Calculated properties

gaseous InCl2(NEtMe), name: dichloro(ethylmethylamido)indium
functional: B2GP-PLYP-D3(BJ)//ωB97X-D3(BJ)
remark: not checked against measurements
IP_vert: 8.50 eV
electron affinity at the fixed neutral geometry: 0.37 eV
adiabatic electron affinity: 1.76 eV
VDE of the anion: 2.58 eV

gaseous Fe(allyl)2, name: bis(allyl)iron
functional: B2GP-PLYP-D3(BJ)//ωB97X-D3(BJ)
remark: not checked against measurements; spin-contaminated
IP_vert: 7.40 eV

gaseous ScH(vinyl)2, name: hydridodivinylscandium
functional: CCSD(T)//ωB97X-D3(BJ)
remark: not checked against measurements
IP_vert: 9.29 eV
adiabatic ionization energy (rearranged cation): 6.05 eV
electron affinity at the fixed neutral geometry: 0.12 eV
EA (adiabatic, to the rearranged anion): 0.32 eV
vertical detachment energy (VDE) of the structurally rearranged anion: 0.71 eV

gaseous SiF2BrI, name: bromodifluoroiodosilane
functional: r2SCAN-D4//ωB97X-D3(BJ)
remark: this method's mean absolute error is over its lab check's limit
IP_vert: 10.12 eV

gaseous ScCl2, name: scandium dichloride
functional: B2GP-PLYP-D3(BJ)//ωB97X-D3(BJ)
remark: not checked against measurements
IP_vert: 7.58 eV
AIE: 7.01 eV
adiabatic electron affinity: 1.63 eV

gaseous SiCl2(NCMe), name: (acetonitrile)dichlorosilicon
functional: ωB97M-V//ωB97X-D3(BJ)
remark: not checked against measurements
IP_vert: 8.29 eV
AIE: 7.49 eV
EA_ad (anion is a loosely bound fragment complex): 1.18 eV
vertical photodetachment energy of the anion (loosely associated fragments): 1.80 eV

gaseous WClBr3, name: tribromochlorotungsten
functional: r2SCAN-D4//ωB97X-D3(BJ)
remark: not checked against measurements
IP_vert: 7.88 eV
AIE: 7.73 eV
electron affinity at the fixed neutral geometry: 1.53 eV
adiabatic electron affinity: 2.06 eV
VDE of the anion: 2.58 eV

gaseous TaH4, name: tantalum tetrahydride
functional: ωB97M-V//ωB97X-D3(BJ)
remark: not checked against measurements
IP_vert: 7.94 eV
AIE: 7.90 eV
electron affinity at the fixed neutral geometry: 1.14 eV
adiabatic electron affinity: 1.28 eV
VDE of the anion: 1.43 eV

gaseous Zn(OAc), name: (acetato)zinc
functional: B2GP-PLYP-D3(BJ)//ωB97X-D3(BJ)
remark: not checked against measurements
IP_vert: 8.19 eV
AIE: 7.97 eV
electron affinity at the fixed neutral geometry: 1.30 eV
EA (adiabatic, to the rearranged anion): 1.79 eV
vertical detachment energy (VDE) of the structurally rearranged anion: 2.51 eV

gaseous TaF5(NMe3), name: pentafluoro(trimethylamine)tantalum
functional: PBE0-D3(BJ)//ωB97X-D3(BJ)
remark: not checked against measurements
IP_vert: 11.14 eV
ionization energy (adiabatic, cation in loosely held pieces): 8.60 eV
adiabatic electron affinity: 0.35 eV
VDE of the anion: 1.11 eV

gaseous Bi(OH)3, name: trihydroxobismuth
functional: B2GP-PLYP-D3(BJ)//ωB97X-D3(BJ)
remark: not checked against measurements
IP_vert: 10.48 eV
AIE: 10.01 eV
adiabatic electron affinity: 0.60 eV
VDE of the anion: 2.15 eV

gaseous InMe(SH), name: methyl(sulfanyl)indium
functional: PBE0-D3(BJ)//ωB97X-D3(BJ)
remark: not checked against measurements
IP_vert: 7.47 eV
AIE: 6.53 eV
electron affinity at the fixed neutral geometry: 1.33 eV
adiabatic electron affinity: 1.81 eV
VDE of the anion: 2.04 eV

gaseous Zr(OMe)4(NH3), name: amminetetramethoxozirconium
functional: B2GP-PLYP-D3(BJ)//ωB97X-D3(BJ)
remark: not checked against measurements
IP_vert: 9.11 eV
AIE: 8.13 eV

gaseous IrF6, name: iridium hexafluoride
functional: B2GP-PLYP-D3(BJ)//ωB97X-D3(BJ)
remark: not checked against measurements
IP_vert: 12.78 eV
AIE: 12.84 eV

gaseous Mg(thd)2, name: bis(2,2,6,6-tetramethyl-3,5-heptanedionato)magnesium
functional: B2GP-PLYP-D3(BJ)//ωB97X-D3(BJ)
remark: not checked against measurements
IP_vert: 8.25 eV
AIE: 7.74 eV
adiabatic electron affinity: 0.08 eV
VDE of the anion: 0.35 eV

gaseous Si(OH)(OEt)3, name: triethoxy(hydroxy)silane
functional: PBE0-D3(BJ)//ωB97X-D3(BJ)
remark: not checked against measurements
IP_vert: 9.66 eV
AIE: 9.19 eV